DFT results

Within r²SCAN, YFe4Si2 [Pnnm] is found to have a logarithmic volume derivative of the magnetic moment of 0.85 and an incompressibility K of 133 GPa. V2Se3 [#11] was studied in r²SCAN, where its logarithmic volume derivative of the magnetic moment equals 0.47 and its incompressibility K equals 62.0 GPa.